First-principles data

Q: What does PBEsol give for a neutral barium vacancy defect in BaTi2Sb2S (space group P4/mmm, #123) (24-atom cell)?
A: The density of states within about 0.4 eV of the Fermi level is 0.923 states/eV per atom, the net spin moment of the cell is 0.070 μB and the largest spin moment on one atom is 0.006 μB.

Task: estimate the revPBE result for phosphorus at the selenium position in Tl3VSe4 (space group I-43m, #217) (6.25% P).
Answer: net spin moment of the cell 0.996 μB and largest spin moment on one atom 0.346 μB

Q: What does HSE06@PBE give for the (0001) facet of beta-Ge3N4 (6.2 Å film)?
A: The ionization potential is 7.07 eV.

Task: estimate the SevenNet-l3i5 (machine-learned potential) result for HgZnSeS (space group R3m).
Answer: bulk modulus 49 GPa